First-principles data

Calculations on InGa3BAs5 (Cm) with PBEsol yield a volume of 22 Å³/atom. With HSE03, we obtain for Mg2LaPd2 (I4/mmm, No. 139) a volume of 22 Å³/atom. Calculations on SrNiAlGe2 (I4mm, No. 107) with AM05 yield a volume of 19 Å³/atom. With HSE06, we obtain for RbCdIrBr4Cl2 (C2, No. 5) a volume of 33 Å³/atom.